DFT results

| compound | space group | theory | remark | result |
|---|---|---|---|---|
| TmCuS₂ | Pnma, No. 62 | r²SCAN | - | average frequency weighted by the Tm partial VDOS 104 cm⁻¹; average frequency weighted by the Cu partial VDOS 103 cm⁻¹; average frequency weighted by the S partial VDOS 252 cm⁻¹ |
| K3Pt2O4 | Cmcm | r²SCAN | without LO-TO splitting | top zone-centre optical mode 601 cm⁻¹ |